First-principles data

formula, system, functional, remark, result, experiment
Os contact to AlGaN2(000-1), -, r2SCAN with HSE06 band edges, this method failed its lab check, electron barrier 2.20 eV; hole barrier 1.99 eV, -
rhombohedral ZnTiO3(0001) contacted by hexagonal AlB2(0001), -, r2SCAN+rVV10 with HSE06 band edges, this method failed a lab check: a barrier's change between two metals on one substrate, electron barrier 0.56 eV; hole barrier 4.20 eV, -
"RhSi contact to Si(110), with Pd segregated at the interface", -, r2SCAN with HSE06 band edges, this method failed its lab check, electron barrier 0.64 eV; hole barrier 0.48 eV, -
P63/mmc Ti(0001) on P63mc CdSe(0001)A, -, r2SCAN+rVV10 with HSE06 band edges, this method failed a lab check: a barrier's change between two metals on one substrate, electron barrier 0.05 eV; hole barrier 1.40 eV, -
La contact to ZnO(000-1), -, r2SCAN with HSE06 band edges, this method failed its lab check, electron barrier -0.58 eV; hole barrier 3.08 eV, -
ScH2 contact to diamond(110), -, r2SCAN with HSE06 band edges, this method failed its lab check, electron barrier 4.24 eV; hole barrier 1.05 eV, -
1:2 ordered perovskite Ba3MgNb2O9(0001) contacted by rhombohedral Bi3Se4(0001), -, r2SCAN+rVV10 with HSE06 band edges, this method failed a lab check: a barrier's change between two metals on one substrate, electron barrier 3.44 eV; hole barrier 0.82 eV, -
cubic Cs2PbCl6(111) contacted by fcc Ni(111), -, r2SCAN+rVV10 with HSE06 band edges, this method failed a lab check: a barrier's change between two metals on one substrate, electron barrier -0.19 eV; hole barrier 2.61 eV, -
Co(10-10) contact to WSSe monolayer (S side down), -, r2SCAN+rVV10 with HSE06 band edges, "this method failed a lab check: a barrier's change between two contacts, against spectra", electron barrier 0.546 eV; hole barrier 1.384 eV, -
Fe(110) contact to HfS2 monolayer, -, r2SCAN+rVV10 with HSE06 band edges, "this method failed a lab check: a barrier's change between two contacts, against spectra", electron barrier 0.341 eV; hole barrier 1.712 eV, -
Ca contact to ZnTe(001), -, r2SCAN with HSE06 band edges, this method failed a lab check: a barrier's change between two contacts on one III–V crystal; this method failed a lab check: a barrier's change between two nitrides or other such compounds on Si or Ge, electron barrier 0.44 eV; hole barrier 1.52 eV, -
amorphous Ge0.6Ti0.4O2 on GaN, -, r2SCAN with hybrid band edges, a learned potential made the glass; this method failed a lab check: barrier for electrons, electron barrier 1.438 eV, -
trigonal CdAs2O6(10-11) contacted by CrB-type NiB(111), -, r2SCAN+rVV10 with HSE06 band edges, this method failed a lab check: a barrier's change between two metals on one substrate, electron barrier 0.66 eV; hole barrier 3.56 eV, -
4H-SiC–amorphous Ga0.9Lu0.1O1.5 interface, -, r2SCAN with hybrid band edges, a learned potential made the glass; this method failed a lab check: barrier for electrons, electron barrier -0.887 eV, -
cubic GaP(110) contacted by bcc K(110), -, r2SCAN+rVV10 with HSE06 band edges, this method failed a lab check: a barrier's change between two metals on one substrate, electron barrier 1.47 eV; hole barrier 0.74 eV, -
4H-SiC–amorphous Ga0.9Sn0.1O1.55 interface, -, r2SCAN with hybrid band edges, a learned potential made the glass; this method failed a lab check: barrier for electrons, electron barrier -1.322 eV, -
ZrSi2 contact to Ga2AsSb(110), -, r2SCAN with HSE06 band edges, this method failed a lab check: a barrier's change between two contacts on one III–V crystal; this method failed a lab check: a barrier's change between two nitrides or other such compounds on Si or Ge, electron barrier -0.07 eV; hole barrier 0.48 eV, -
Cu(001) bonded to SnO2(110) (rutile type), -, r2SCAN+rVV10 with HSE06 band edges, -, electron barrier -0.11 eV, "Cu on SnO2: Schottky barrier for electrons 0.47 eV (298 K, photoresponse)"
Zr in place of Ni at the interface of NiSi2(110) on Si(110), 1.59×10¹⁴ per cm², HSE06, another sort of site lies lower; an idealized interface; the same calculation in r2SCAN failed its lab check, electron barrier 0.26 eV; hole barrier 0.89 eV, -
rhombohedral RbDyS2(10-14) contacted by cubic Ti2C(110), -, r2SCAN+rVV10 with HSE06 band edges, this method failed a lab check: a barrier's change between two metals on one substrate; 4f levels left out, electron barrier 1.24 eV; hole barrier 1.90 eV, -
ZrGa2 on 4H-SiC(0001), -, r2SCAN with HSE06 band edges, this method failed its lab check, electron barrier 1.11 eV; hole barrier 2.03 eV, -
Rh(111) bonded to SrMoO4(001) (scheelite type), -, r2SCAN+rVV10 with HSE06 band edges, -, electron barrier 1.31 eV, -
RhSi contact to In2AsP(001), -, r2SCAN with HSE06 band edges, this method failed a lab check: a barrier's change between two contacts on one III–V crystal; this method failed a lab check: a barrier's change between two nitrides or other such compounds on Si or Ge, electron barrier -0.01 eV; hole barrier 0.76 eV, -
HfRu contact to AlGaN2(000-1), -, r2SCAN with HSE06 band edges, this method failed its lab check, electron barrier 1.49 eV; hole barrier 2.69 eV, -